Simulation summary

When the (100) face of zircon-type yttrium chromate(V) (O-terminated, with YCrO$_{2}$ beneath) is calculated with r²SCAN, the surface energy is 0.6 J/m².
When the (10-11) surface of Sr2Pd3Ge (space group R-3m) (ending in half a plane of Pd over Sr) is calculated with r²SCAN, the surface energy is 0.8 J/m².
When Sr$_{7}$Bi$_{3}$O$_{2}$ (101) (space group I4/mmm) (terminated by half a plane of Sr, with SrO beneath) is calculated with r2SCAN+rVV10, the surface energy is 0.6 J/m².
We ran r²SCAN on the (112) surface of La2MoO6 (space group I41/acd) (ending in O over 2 La) and found that its surface energy is 0.7 J/m².
When ZrGeSb (001) (space group P4/nmm) (Sb-terminated, with Zr beneath) is calculated with r²SCAN, the surface energy is 0.8 J/m².
When La$_{5}$RuTe$_{2}$ (100) (space group Pbam) (La-terminated, with La and Te beneath) is calculated with r2SCAN+rVV10, the surface energy is 0.8 J/m².
When LaRuBN (100) (space group P4/nmm) (LaRuBN-terminated, with LaRuBN beneath) is calculated with r²SCAN, the surface energy is 1.8 J/m².
When the (001) surface of Ca2V2O7 (space group P-1) (ending in O over O and CaO) is calculated with r²SCAN, the surface energy is 0.6 J/m².